Crystal & Symmetry & System & Method & Remark & Planar fault energy [mJ/m²] \\
\hline
ZnS & F-43m & antiphase boundary with (112) as its boundary plane, after sliding sideways from the ideal structure, mean of two inequivalent boundaries & HSE06 on r²SCAN geometries & not checked against measurements; the cell has little or no gap; the two boundaries charge each other, so it depends on their spacing & 2680 \\